DFT results

With TASK, we obtain for As on Ga's site near the interface of Al2O3 on cation-terminated In0.5Ga0.5As(001) (6.5 Å into the In0.5Ga0.5As from interface 1, the upper cation-terminated (001) face of In0.5Ga0.5As against Al2O3, at a site bonded to 4 As) (remark: one site in one model; shallow levels aren't counted) a stable charge state at the VBM of In0.5Ga0.5As of 1 e and a q (EF at In0.5Ga0.5As CBM) of 0.00 e.